rev-vdW-DF2 predicts that TaNbSn3S7Se3 (Cm, no. 8) has an energy of mixing from Nb2Sn3S7Se3 and Ta2Sn3S7Se3 in the Cm structure of -1.068 meV/atom.